{"compound": "Cd2SnO4", "space_group": "Pbam", "method": "PBEsol", "incompressibility [GPa]": 149}
{"compound": "monoclinic Ga4 Ru3", "space_group": "#12", "method": "MACE-MPA-0 (machine-learned potential)", "incompressibility [GPa]": 83}
{"compound": "Ag2Ni2Cd3Sn3", "space_group": "Pm", "method": "MACE-MPA-0 (machine-learned potential)", "incompressibility [GPa]": 65}
{"compound": "orthorhombic As2 In3 P1", "space_group": "#36", "method": "PBEsol", "incompressibility [GPa]": 58}